Computed values

DFT (r2SCAN) run on amorphous InGaZnO4 of low density (4.75 g/cm³), Ga atom (bonded to 4 O; 3.07 Å from the defect) at an O vacancy (charge 0; the missing O was bonded to 2 In and 1 Ga; nearest metals Ga at 1.4 Å, In at 2.0 Å, In at 2.0 Å, Ga at 3.1 Å and Zn at 3.1 Å) (remark: such values missed their lab check; a learned potential made the glass; the sign means little, as η is near 1) finished: ⁷¹Ga quadrupolar coupling constant C_Q = 16.5 MHz, electric field gradient asymmetry parameter = 0.90
PBEsol ΔSCF on r²SCAN+rVV10 geometries run on silicon (100) surface (2×1) whose dimers each carry one hydrogen atom and one OH group, with all the groups on the same side of the row, C atom (in C12H31MoN4; bonded to 3 H and C; one of 6 alike) of reacted Mo(NtBu)2(NMe2)2 (turned into C12H31MoN4 (with H from the slab, on O)), areal coverage of 0.42 per square nanometer (remark: its lab check passed, but had no case like this; the surface is metastable, as it has a lower form; other products may be lower) finished: C 1s binding energy (referenced to the vacuum level of the adsorbate-free surface, calibrated to one measured line) = 289.63 eV
DFT (r2SCAN) run on amorphous indium gallium zinc oxide with an atomic ratio of In:Ga:Zn = 1:1:2, O atom (bonded to 1 In and 2 Ga; 3.49 Å from the defect) at two interstitial H from a split H2 (charge 0; as one H on metal and a hydroxyl; the metals nearest to either H are Zn at 1.6 Å, Zn at 2.5 Å, In at 2.6 Å, In at 2.6 Å and In at 2.8 Å) (remark: such values missed their lab check; a learned potential made the glass) finished: ¹⁷O quadrupolar coupling constant C_Q = 6.35 MHz, electric field gradient asymmetry parameter = 0.11
ωB97M-V/SMD//B3LYP-D4 with 12 explicit outer waters and a learned potential's vibrations run on aqueous conversion of [Sc(C6H4O2)(H2O)4]⁺ (octahedral, singlet, ligand bound by 2 phenolic O) to [Sc(C6H4O2)(H2O)5]⁺ (pentagonal bipyramidal, singlet, ligand bound by 2 phenolic O), balanced by liquid water; ligand, in any protonation state: catecholate (remark: not checked against measurements; unsure by about 10 kJ/mol) finished: standard Gibbs free energy change at 25 °C = 10.0 kJ mol⁻¹
DFT (r2SCAN) run on RhAl (Pm3̄m), vacancy-assisted chromium migration, on the Al sublattice, in a pair with one Al vacancy (remark: this method missed its lab check) finished: activation energy of diffusion at a fixed vacancy concentration = 3.01 eV
DD-PBE0 on HSE06 geometries run on monoclinic HfO₂ (P2₁/c), Y(Hf)-Nb(Hf) pair, charge -1, spin 1/2, about C1 symmetry, nucleus: Hf with 7 O at 2.06 to 2.25 Å, 3.44 Å from the atom with the most spin (remark: hardly checked against measurements for such a metal; the isotropic part lacks core polarization) finished: ¹⁷⁷Hf Fermi contact hyperfine interaction = 8.02 MHz, ¹⁷⁷Hf anisotropic hyperfine parameter b (A∥ = a + 2b) = -0.17 MHz
r²SCAN+rVV10 run on otherwise H-terminated diamond(001)-(2×1) surface, reaction NH2* → NH2(g) (desorption of a radical) at a surface C atom, H on an adjacent C, 1.01 nm² surface cell finished: C-N bond length before breaking = 1.45 angstrom
DFT (r2SCAN) run on nickel diffusion along the Σ5 (310)[001] symmetric tilt grain boundary in fcc rhodium (remark: this method missed its lab check) finished: Ni interstitial/interstitialcy migration energy, [001] direction = 1.06 eV
LAK on r²SCAN geometries run on amorphous gallium-zinc oxide (2:1 Ga:Zn), O atom (bonded to 2 Ga and 1 Zn; 2.73 Å from the defect) at interstitial H (charge +1; as a hydroxyl; nearest metals Ga at 2.3 Å, Zn at 2.5 Å, Zn at 2.5 Å, Ga at 2.9 Å and Ga at 3.1 Å) (remark: such values missed their lab check; a learned potential made the glass) finished: ¹⁷O quadrupolar coupling constant C_Q = 4.73 MHz
rev-vdW-DF2 run on CN* on Al/Co-terminated CoAl(110) precovered with 6.6 Al(CH₃)/nm², periodic surface cell of 0.91 square nanometres (remark: the program warned about an electronic state) finished: minimum bond length from adsorbed-species carbon to surface cobalt = 1.82 angstrom, minimum bond length from adsorbed-species carbon to surface aluminum = 2.28 angstrom, adsorbate C–N bond length = 1.21 angstrom
DD-RSH-CAM + a hydrogenic model with r²SCAN's band mass run on luzonite Ga₃AlAs₄, point defect Se(As), chemically ordered alloy (remark: this method missed its lab check) finished: E(1+/0) - E_VBM = 1.89 eV, E_CBM - E(1+/0) = 0.00 eV
harmonic transition-state theory on r²SCAN+rVV10//rev-vdW-DF2 run on MoF₅* → MoF₄* + F* on Mo(110) precovered with 10.7 H/nm², periodic surface cell of 1.12 square nanometres (remark: the same calculation in rev-vdW-DF2 missed its lab check on clean surfaces' barriers; may be too fast, as any rise to the separated fragments isn't counted) finished: log10(reaction probability per collision from the gas) at 300 °C, site blocking by the layer ignored = 0.0
LAK on r²SCAN geometries run on amorphous indium gallium zinc oxide with an atomic ratio of In:Ga:Zn = 1:4:1, O atom (bonded to 1 In and 3 Ga at 1.95 to 2.30 Å), quenched, defect-free, sample ID 5 (remark: such values missed their lab check; a learned potential made the glass) finished: ¹⁷O quadrupolar coupling constant C_Q = 1.98 MHz
DFT (r2SCAN) run on beta-Ga₂O₃ (C2/m), point defect Pd(Ga), Ga site, CN = 6 (O), d_avg = 2.00 Å, M = 0 μB (q = +1), 1 μB (q = 0) (remark: the host also self-traps holes; such values missed their lab check) finished: FWHM at 0 K of the luminescence from hole capture by a centre of charge 0 = 0.53 eV
rev-vdW-DF2 run on reaction AlH3(N(CH3)3)* → AlH2(N(CH3)3)* + H* on Ir(111) precovered with 3.1 acac per nm², 1.61 nm² cell, acac: acetylacetonate (remark: this method missed its lab check on clean surfaces' barriers; the layer has a lower arrangement that the search missed; the layer rearranges into a higher form than its reference, and a lower one may exist; the search may have missed a lower arrangement of the layer; the clean surface's cell may differ in width) finished: difference in gas-referenced transition-state energy between the covered and clean surfaces (covered − clean) = 1.13 eV
optB88-vdW//rev-vdW-DF2 run on SiH₃OCH₃* → CH₃O* + SiH₃* on HfSi(210) (Si-term., b < c < a) (remark: the same calculation in rev-vdW-DF2 missed its lab check) finished: reaction barrier measured from the adsorbed reactant = 0.24 eV, ETS relative to the gas-phase reactant = -1.40 eV
HSE06 on r²SCAN geometries run on amorphous indium-gallium oxide (1:2 In:Ga), O atom (bonded to 1 In and 2 Ga; 3.04 Å from the defect) at an O vacancy holding one H (charge +1; as H on metal; the missing O was bonded to 2 In and 1 Ga; nearest metals Ga at 1.9 Å, In at 2.7 Å, Ga at 3.0 Å, Ga at 3.2 Å and In at 3.2 Å) (remark: such values missed their lab check; a learned potential made the glass) finished: ¹⁷O quadrupolar coupling constant C_Q = 5.98 MHz
r²SCAN ΔSCF on r²SCAN+rVV10 geometries run on clean (101̄0) surface of GaN, surface N atom (bonded to 3 Ga, and to C of the adsorbate; 0.1 Å below the adsorbate-free surface's top heavy atom) beside intact adsorbed W(CO)6, areal coverage of 1.01 per square nanometer (remark: its lab check passed, but had no case like this; at best metastable, as a reacted form is lower) finished: N 1s binding energy (referenced to the vacuum level of the adsorbate-free surface, calibrated to one measured line) = 402.90 eV, ΔBE(N 1s) vs. the substrate peak = 1.11 eV, N 1s CLS in the initial-state approximation, relative to the substrate peak = 0.81 eV, final-state component of the N 1s CLS (referenced to the substrate line) = 0.30 eV
harmonic transition-state theory on RPBE//rev-vdW-DF2 run on Ta(CH₃)₃Cl₂* dissociation to Ta(CH₃)₂Cl₂* and CH₃* on the Al-terminated Al₃Ta(110) surface at a precoverage of 17.2 H nm⁻², periodic surface cell of 1.4 square nanometres (remark: the surface itself rearranges; the layer rearranges into a higher form than its reference, and a lower one may exist; the search may have missed a lower arrangement of the layer; may include a further rebuilding of the surface; only an estimate, as no saddle converged; may be too fast, as any rise to the separated fragments isn't counted; DFT didn't follow the whole path; the reactant is unbound in this method, so this means little) finished: lg(k_fwd/s⁻¹) at 200 °C = -1.4, lg(k_fwd/s⁻¹) at 300 °C = 1.0, lg(k_fwd/s⁻¹) at 400 °C = 2.7
PBEsol ΔSCF on r²SCAN+rVV10 geometries run on surface-hydroxylated anatase TiO₂(001) (4.7 OH_t/nm²), C atom (in C8H19O3Ti; bonded to 3 H and C; one of 6 alike) of the adsorbed product of the step O-Ti(OtBu)3* + H2O → O-Ti(OH)(OtBu)2* + tBuOH (earlier: Ti(OtBu)4 binds at O-H and loses OtBu as tBuOH), areal coverage of 0.78 per square nanometer (remark: not checked against measurements; the real surface's full reconstruction is left out; the product may have lower forms) finished: core-level C 1s binding-energy shift (relative to C bonded to 3 H and C in gaseous Ti(OtBu)4) = 0.03 eV
hybrid DFT (HSE06) run on ceria (CeO2) (Fm-3m), Ru on Ce's site (remark: less sure for a partly filled d or f shell; r2SCAN misplaces the host's 4f levels; the host's gap may be too narrow) finished: E(3+/2+) - E_VBM = 0.85 eV, E_CBM - E(3+/2+) = 2.78 eV, E(2+/1+) - E_VBM = 2.05 eV, E_CBM - E(2+/1+) = 1.58 eV, E(1+/1-) - E_VBM = 2.31 eV, E_CBM - E(1+/1-) = 1.32 eV
r²SCAN ΔSCF on r²SCAN+rVV10 geometries run on hydroxylated hexagonal La2O3(0001), with 10.0 OH per nm², Cl atom (bonded to La of the surface; accepting 3 H bonds from O) of reacted Cl2 (split into 2 × Cl (on La)), coverage 0.83 per nm² (remark: not checked against measurements; one of several forms of this termination; the surface is metastable, as it has a lower form; other products may be lower) finished: chlorine 2p3/2 binding energy shift excluding final-state relaxation (measured from Cl bonded to one neighbouring Cl in Cl₂ vapour) = -5.01 eV
HSE06 ΔSCF on r²SCAN+rVV10 geometries run on Si0.5Ge0.5(100)-(2×1), with one Cl on each dimer atom, C atom (in C4H10Al; bonded to 2 H, C and Al; one of 2 alike) of reacted AlEt3 (split into C4H10AlCl (with Cl from the slab, with no bond to the surface) and C2H5 (on Si)), coverage 0.82 per nm² (remark: not checked against measurements; one random arrangement of the alloy; other products may be lower) finished: binding-energy shift ΔEB of the C 1s level relative to C with 2 H, C and Al as neighbors in gaseous Et3Al = -0.98 eV
ωB97M-V/SMD//B3LYP-D4 run on the second intermediate in the aqueous cleavage of the Si-O bond of Si(OH)3-OH by water (helped by H2SO4), 3 further explicit waters, etchant at 1 mol/L, its parts already together, associative path; at this point: adduct finished: Si(central)–O(leaving) Wiberg index = 0.35, IAO charge on the central Si atom = 1.89 e, q_IAO(leaving O) = -0.70 e
r²SCAN + harmonic transition-state theory run on WSi2 (I4/mmm), S migration by the interstitial mechanism, in the fastest direction, within the (001) plane, under 1 bar of S2, as if the solution stayed dilute and no compound formed (remark: not checked against measurements) finished: log10 permeability in atoms/(m·s) at 100 °C = -86.1, log10 permeability in atoms/(m·s) at 400 °C = -40.0, log10 permeability in atoms/(m·s) at 800 °C = -18.7
RPBE//rev-vdW-DF2 run on surface decomposition of CH₃CH₂CH₂CH₃* to CH₃CH₂CH₂CH₂* + H* on the Al termination of Ni₂Al₃(101̄1) (remark: not checked against measurements) finished: reaction energy E_rxn, non-interacting separate adsorbates = -0.20 eV
DFT (r2SCAN) run on N diffusion along the (11-23)[1-100] symmetric tilt grain boundary in hcp Ru (remark: this method missed its lab check) finished: diffusion barrier of interstitial N along [11̄00] = 0.81 eV, diffusion barrier of interstitial N along [112̄2̄] = 0.94 eV
r²SCAN+rVV10 with HSE06 band edges run on rhombohedral Bi2Se3 (R-3m), Ga on Bi's site, in the growth that favours it most, with chemical potentials relative to the elements of -1.24 eV for Ga and -0.6 eV for Bi (remark: the defect may not keep this charge in a larger cell; not checked against measurements) finished: energy of formation for net charge -1 with the electron chemical potential at the VBM = 1.88 eV
DD-PBE0 on HSE06 geometries run on rutile SnO₂, point defect Mn(Sn), charge +1, spin 2, about C2v symmetry, nucleus: O with 1 Mn at 1.85 Å and 2 Sn at 2.11 Å, 1.85 Å from the atom with the most spin finished: isotropic ¹⁷O hyperfine constant A_iso = 2.44 MHz, axial component of the ¹⁷O hyperfine tensor, (A∥ − A_iso)/2 = 3.78 MHz, eQV_zz/h at the ¹⁷O nucleus = 7.29 MHz, Voronoi spin population of the atom = -0.005 electrons
hybrid DFT (HSE06) run on V_Ge near the interface of HfO₂/SiO₂ on Si₀.₇₅Ge₀.₂₅(001) strained to Si, distance 1.7 Å into Si₀.₇₅Ge₀.₂₅ from interface 4, (001) lower face of Si₀.₇₅Ge₀.₂₅ meeting SiO₂, site coordinated by 4 Si (remark: one site in one model; one charge is only metastable; the defect moves or rebonds away from this site; includes a wider rearrangement of the stack; this method missed its lab check; includes rebonding) finished: mass-weighted distortion ΔQ (0/-2) = 10.9 amu^½ Å
ωB97M-V//r²SCAN+rVV10 run on fluorine-terminated bixbyite-type Y₂O₃(111) with a F surface density of 3.1 nm⁻², reaction Y* + 3 F* + 2 SiI4(g) → Y vacancy + YFI2(g) + 2 SiFI3(g) at a top Y atom (originally bonded to 3 O and 3 F), in-plane supercell area: 1.94 nm2 (remark: r2SCAN+rVV10 missed its lab check on which materials etch) finished: total reaction energy per atom removed = 7.98 eV
PBEsol on rescaled r²SCAN geometries run on Os2Al3 (I4/mmm), free-standing 1.76 nm thick (110) film, 8 atomic layers, 300 K, current along [1-1-1] (remark: not checked against measurements) finished: width-normalized ballistic conductance at ΔEF = -0.2 eV = 9.44 G₀/nm, width-normalized ballistic conductance at ΔEF = -0.1 eV = 8.93 G₀/nm, width-normalized ballistic conductance at ΔEF = +0.1 eV = 6.44 G₀/nm, width-normalized ballistic conductance at ΔEF = +0.2 eV = 5.76 G₀/nm